Computed values

At the GGA-PBEsol level, MgCd2HgSe4 (I-42m) (+1.2% biaxial strain in the (001) plane) shows a softest optical mode frequency at q = 0 (negative if unstable) of 34.43 cm-1. According to r2SCAN+D3(BJ), trigonal Nb$_2$SnSe$_6$ (P-3m1, #164) has an E$_f$ of -0.74 eV per atom. According to MACE-MPA-0 (machine-learned potential), tetragonal LaLuScCd$_3$ (I4/mmm, #139) has a softest optical mode frequency at q = 0 (negative if unstable) of 24.47 cm-1. At the r2SCAN+D3(BJ) level, rhombohedral Bi$_3$InSe$_3$Te$_3$ (R3m, #160) (remark: without LO-TO splitting) shows a maximum zone-center phonon frequency (no LO-TO splitting) of 169 cm-1.